Q: What does rVV10 give for ReSeTe (space group P-3m1)?
A: The density of states within about 0.2 eV of the Fermi energy is 0.821 states/eV per atom, the spin polarization near the Fermi level is 28.20 %, the GH is 11.67 GPa, the polycrystalline Young's modulus (Hill) is 31.84 GPa, the second-order elastic constant C11 is 63.25 GPa and the second-order elastic constant C12 is 49.10 GPa.

Task: estimate the PBEsol result for BiFe₂O₆Ti (space group R3, rhombohedral).
Answer: density of states within about 0.2 eV of the Fermi energy 0.779 states/eV per atom, spin polarization near the Fermi level 17.95 % and largest atomic spin magnetic moment 3.540 μ_B

When unstrained Fe0.5Ni0.5 (alloy, Fm-3m) is measured, the ordered moment is 2.6 μB (for Fe, neutron diffraction and magnetometry).
Task: estimate the PBEsol result for L10 FeNi (space group P4/mmm, tetragonal) (biaxially strained by +1% in the (001) plane).
Answer: density of states within about 0.2 eV of the Fermi energy 0.636 states/eV per atom, Fermi-surface average of vF 4.572 10⁵ m/s, spin polarization near the Fermi level -41.20 %, largest atomic spin magnetic moment 2.593 μ_B and mean in-plane stress (negative in compression) 2.803 GPa

Task: estimate the PBEsol result for LaBiTi2O6 (space group P4/mmm) (at 4 GPa).
Answer: density of states within about 0.2 eV of the Fermi energy 0.584 states/eV per atom

Q: What does PBEsol give for AlIn₃N₃Sb (space group Pmm2, orthorhombic) (strained +1.2% in shear between [100] and [001])?
A: The density of states within about 0.2 eV of the Fermi energy is 0.160 states/eV per atom, the strain energy is 0.381 meV/atom and the shearing stress is 0.565 GPa.

Task: estimate the r2SCAN result for Co₂FeMg (space group Fm3̄m, cubic).
Answer: density of states within about 0.2 eV of the Fermi energy 0.896 states/eV per atom, Fermi-surface average of vF 2.697 10⁵ m/s, spin polarization near the Fermi level -66.63 % and largest atomic spin magnetic moment 2.859 μ_B

Task: estimate the PBE result for LiPt2Sn (space group P63/mmc) (+1.5% biaxial strain in the (0001) plane) (remark: doubtful).
Answer: density of states within about 0.2 eV of the Fermi energy 0.402 states/eV per atom and strain energy 5.248 meV/atom

Q: What does vdW-DF-C09 give for B2 MgAg (space group Pm-3m) (at 6 GPa)?
A: The density of states within about 0.2 eV of the Fermi energy is 0.260 states/eV per atom and the Fermi-surface average of vF is 13.61 10⁵ m/s.

Q: What does PBE give for CuMg₂S₄Zn (space group P4mm, tetragonal)?
A: The density of states within about 0.2 eV of the Fermi energy is 0.376 states/eV per atom.

Task: estimate the r2SCAN result for Al₄Mo₃Ti₃ (space group Amm2, orthorhombic) (strained +2.25% in shear between [001] and [100]).
Answer: density of states within about 0.2 eV of the Fermi energy 0.368 states/eV per atom

Task: estimate the PBEsol result for AlFe₂Mo (space group Fm3̄m, cubic).
Answer: density of states within about 0.2 eV of the Fermi energy 0.884 states/eV per atom, Fermi-surface average of vF 1.897 10⁵ m/s, spin polarization near the Fermi level 81.86 %, GH 71.99 GPa, polycrystalline Young's modulus (Hill) 196.7 GPa and second-order elastic constant C11 288.2 GPa

Q: What does LDA give for Al₂CoCu (space group Fm3̄m, cubic) (using the IrCoAl₂ cell parameters)?
A: The density of states within about 0.2 eV of the Fermi energy is 0.520 states/eV per atom, the Fermi-surface average of vF is 5.502 10⁵ m/s and the largest atomic spin magnetic moment is 0.000 μ_B.